First-principles data

low-density amorphous InGaZnO₄ (5.24 g/cm³), O atom (bonded to 3 In and 1 Zn at 2.06 to 2.27 Å), no defects, quench #5 by r2SCAN with semicore states (remark: such values missed their lab check; a learned potential made the glass) => ¹⁷O NMR quadrupolar coupling parameter C_Q 3.70 MHz
4-atom Pd cluster on hydroxylated α-Al₂O₃(0001), with 15.3 bridging OH per nm², lowest-lying isomer found, unreacted with the support by HSE06+D3(BJ)//r2SCAN+rVV10 (remark: the same calculation in r2SCAN+rVV10 missed its lab check; a much lower form may have been missed) => Eb/n relative to isolated gas-phase atoms (positive = bound) 1.90 eV, energy to split into supported clusters of 2 and 2 atoms 3.14 eV
pristine NiAl(110), reaction HfCl4 → HfCl3* + Cl*, 0.92 nm² supercell by r2SCAN+rVV10 => q_Bader of the reacting Ni atom at the transition state -1.44 e, q_Bader of the reacting Hf atom at the transition state 2.17 e, q_Bader of the reacting Cl atom at the transition state -0.76 e
pristine AlN(101̄0), surface Al atom (bonded to 3 N, and to O of the adsorbate; 0.1 Å below the adsorbate-free surface's top heavy atom) beside intact adsorbed iPrOH, coverage 1.08 × 10¹⁴ cm⁻² by r2SCAN ΔSCF on r2SCAN+rVV10 geometries (remark: its lab check passed, but had no case like this; its calibration, in a metal, may not carry over; at best metastable, as a reacted form is lower) => Al 2p3/2 BE (vs. E_vac of the adsorbate-free surface, one-point calibration to experiment) 78.12 eV